{"formula": "ordered Ga0.25Al0.75As", "sg": "P-43m, no. 215", "xc": "r²SCAN", "net spin moment [Bohr magnetons per atom]": 0.00}
{"formula": "Nb5Ta3Al8Sr16O48", "sg": "R-3m, no. 166", "xc": "HSE", "net spin moment [Bohr magnetons per atom]": 0.00}
{"formula": "Cu3AsSe3S", "sg": "Cm", "xc": "r²SCAN", "net spin moment [Bohr magnetons per atom]": 0.00}
{"formula": "Cs3SbF6", "sg": "R3", "xc": "r2SCAN+rVV10", "net spin moment [Bohr magnetons per atom]": 0.00}
{"formula": "Ti2ScB4C", "sg": "P63/mmc, no. 194", "xc": "r²SCAN", "net spin moment [Bohr magnetons per atom]": 0.00}
{"formula": "MgTl2Te2", "sg": "Ibam, no. 72", "xc": "r2SCAN+rVV10", "net spin moment [Bohr magnetons per atom]": 0.00}
{"formula": "ZnCrB2O6", "sg": "R-3, no. 148", "xc": "r2SCAN+U", "net spin moment [Bohr magnetons per atom]": 0.20}
{"formula": "ordered InSb0.25P0.75", "sg": "P-4m2, no. 115", "xc": "r2SCAN+rVV10", "net spin moment [Bohr magnetons per atom]": 0.00}
{"formula": "WMgHoLiN4", "sg": "I-4, no. 82", "xc": "r²SCAN", "remark": "4f moments left out", "net spin moment [Bohr magnetons per atom]": 0.00}
{"formula": "CdHgAs2P2", "sg": "P41, no. 76", "xc": "r²SCAN", "net spin moment [Bohr magnetons per atom]": 0.00}
{"formula": "La3Te4", "sg": "I-43d", "xc": "r2SCAN+rVV10", "net spin moment [Bohr magnetons per atom]": 0.00}
{"formula": "Y3C12P2", "sg": "P-3m1, no. 164", "xc": "rev-vdW-DF2", "net spin moment [Bohr magnetons per atom]": 0.00}